Computed values

crystal & symmetry & case & functional & shear modulus [GPa] & Young's modulus E [GPa] \\
\hline
Cs2PuO2Cl4 & C2/m & - & r2SCAN+rVV10 & 7 & 20 \\
triclinic MoW$_{3}$O$_{8}$ & P1 & no spin & r2SCAN & 118 & 309 \\